Simulation summary

wurtzite AlN, at 1.5 GPa by PBEsol -> volume strain ε_V -0.730 %
C (R-3m), at 2 GPa by rev-vdW-DF2 -> volume strain ε_V -4.222 %
Co₂ZrSi₂ (I4/mmm, no. 139), at 15 GPa by PBEsol -> volume strain ε_V -6.309 %
ordered ZnSe₀.₅Te₀.₅ (P-4m2, no. 115), at 2 GPa by PBEsol -> volume strain ε_V -3.207 %
α-GeTe (R3m, no. 160), at 1 GPa by r2SCAN -> volume strain ε_V -2.957 %
LiBaAs (P-6m2, no. 187), at 1 GPa by PBEsol -> volume strain ε_V -2.516 %
AlBNAs (R3m, no. 160), at 2 GPa by PBEsol -> volume strain ε_V -1.259 %
rhombohedral Sb, at 2 GPa by PBEsol -> volume strain ε_V -4.156 %
wurtzite BP, at 8 GPa by PBEsol -> volume strain ε_V -4.247 %